First-principles data

Task: estimate the r2SCAN+rVV10 result for a neutral native Ge interstitial (Ge(i)) in Sn2GeSi9 (P31m, no. 157) (36-atom host supercell, chemical potentials taken from the elemental phases) (remark: doubtful).
Answer: ΔEf 3.0 eV

Q: What does DFT-PBE give for the neutral Al vacancy (V(Al)) (6-fold site) in Al2Ga2GeO8 (Cm, no. 8) (26-atom host supercell, chemical potentials taken from the elemental phases)?
A: The ΔEf is 12.2 eV.

Q: What does DFT (LDA) give for the neutral H interstitial (H(i)) in orthorhombic CrB (24-atom cell, Cr-rich growth conditions) (remark: doubtful: it includes the strain energy of another functional's geometry)?
A: The ΔEf is 0.6 eV.

Q: What does MACE-MPA-0 (machine-learned potential) give for a neutral P-on-N antisite (site 3 of 3) in Ga5AlN5P (R3) (24-atom cell, from the pure elements)?
A: The ΔEf is 1.8 eV.

Q: What does SevenNet-l3i5 (machine-learned potential) give for the neutral Mg vacancy (V(Mg)) in AgCu3Mg2 (R-3m, no. 166) (24-atom host supercell, chemical potentials taken from the elemental phases)?
A: The ΔEf is 1.4 eV.

Task: estimate the DFT (r2SCAN) result for neutral Ti on the Nb site (Ti(Nb)) in NbTi2HfN4 (P-1, no. 2) (32-atom host supercell, chemical potentials taken from the elemental phases).
Answer: ΔEf -1.5 eV

Task: estimate the PET-OMat-S (machine-learned potential) result for the neutral Au vacancy (V(Au)) in AuK3Ge4 (Pmmn, no. 59) (32-atom host supercell, chemical potentials taken from the elemental phases).
Answer: ΔEf 1.2 eV

Q: What does DFT (LDA) give for the neutral Si vacancy (V(Si)) (site 1 of 2) in Ge2Si (Pmn21, no. 31) (24-atom cell, Ge-rich growth conditions) (remark: doubtful: it includes the strain energy of another functional's geometry)?
A: The ΔEf is 2.5 eV.

Task: estimate the SevenNet-0 (machine-learned potential) result for the neutral O vacancy (V(O)) (2-fold site) in TiO2 (Pnma, no. 62) (24-atom cell, O-rich growth conditions).
Answer: ΔEf 5.7 eV

Q: What does DFT-PBEsol give for neutral Al on the In site (Al(In)) (site 3 of 5) in AlIn5P6 (P1, no. 1) (24-atom host supercell, chemical potentials taken from the elemental phases)?
A: The ΔEf is -0.7 eV.

Q: What does SCAN give for neutral Si on the Ni site (Si(Ni)) in Ni3CoSi8 (Pm-3m, no. 221) (24-atom host supercell, chemical potentials taken from the elemental phases) (remark: doubtful: it includes the strain energy of another functional's geometry)?
A: The ΔEf is 3.4 eV.

Q: What does vdW-DF-cx give for the neutral Ge vacancy (V(Ge)) in phenacite-type Ge3N4 (28-atom cell, N-rich growth conditions) (remark: doubtful: it includes the strain energy of another functional's geometry)?
A: The ΔEf is 8.8 eV.

Task: estimate the DFT-PBEsol result for the neutral Ga vacancy (V(Ga)) (site 4 of 4) in ordered In0.2Ga0.8Sb (Cm, no. 8) (30-atom host supercell, chemical potentials taken from the elemental phases) (remark: doubtful).
Answer: ΔEf 1.4 eV

Q: What does PET-OMat-S+D3(BJ) (machine-learned potential) give for the neutral Ga vacancy (V(Ga)) (site 1 of 2) in ordered Ga0.75Al0.25Sb (Pmm2, no. 25) (32-atom host supercell, chemical potentials taken from the elemental phases)?
A: The ΔEf is 1.9 eV.

Q: What does DFT-PBE give for neutral Se on the S site (Se(S)) in Hf3SSe4Te (P3m1, no. 156) (36-atom host supercell, chemical potentials taken from the elemental phases) (remark: doubtful: it includes the strain energy of another functional's geometry)?
A: The ΔEf is 0.4 eV.

Q: What does DFT-PBEsol give for the neutral Te vacancy (V(Te)) in ordered ZnTe0.25Se0.75 (P-43m, no. 215) (32-atom host supercell, chemical potentials taken from the elemental phases) (remark: doubtful: it includes the strain energy of another functional's geometry)?
A: The ΔEf is 3.3 eV.

Q: What does DFT-PBE give for a neutral O vacancy (next to 3 Ga and 1 Mg) in inverse spinel MgGa2O4 (Imma) (28-atom cell, from the pure elements) (remark: doubtful: it includes the strain energy of another functional's geometry)?
A: The ΔEf is 4.7 eV.

Task: estimate the LAK result for neutral Ni on the Si site (Ni(Si)) (10-fold site) in NiTiSi4 (R-3m, no. 166) (24-atom host supercell, chemical potentials taken from the elemental phases) (remark: doubtful: it includes the strain energy of another functional's geometry).
Answer: ΔEf -0.3 eV

Q: What does DFT-PBE give for the neutral H interstitial (H(i)) in Ti8C5 (R-3m, no. 166) (26-atom host supercell, chemical potentials taken from the elemental phases)?
A: The ΔEf is -0.9 eV.

Q: What does MACE-MPA-0 (machine-learned potential) give for a neutral W-on-Te antisite (site 1 of 4) in W3MoSe4Te4 (P3m1) (36-atom cell, from the pure elements) (remark: doubtful: it includes the strain energy of another functional's geometry)?
A: The ΔEf is 3.5 eV.

Task: estimate the rev-vdW-DF2 result for neutral I on the Ge site (I(Ge)) in GeBrI (P3m1, no. 156) (27-atom host supercell, chemical potentials taken from the elemental phases) (remark: doubtful).
Answer: ΔEf 1.8 eV

Task: estimate the PET-OMAD-S (machine-learned potential) result for the neutral Se vacancy (V(Se)) (next to 1 Al) in AlLu4LiSe8 (F-43m, no. 216) (28-atom host supercell, chemical potentials taken from the elemental phases).
Answer: ΔEf 3.3 eV

Task: estimate the LAK result for the neutral O vacancy (V(O)) (next to 2 Al, 1 Ga and 1 Mg) in AlGaMgO4 (Imma, no. 74) (28-atom host supercell, chemical potentials taken from the elemental phases) (remark: doubtful: it includes the strain energy of another functional's geometry).
Answer: ΔEf 6.7 eV

Q: What does DFT (r2SCAN) give for neutral Al on the P site (Al(P)) (next to 4 Al) in ordered In0.5Al0.5P (P3m1, no. 156) (32-atom host supercell, chemical potentials taken from the elemental phases) (remark: doubtful)?
A: The ΔEf is 4.2 eV.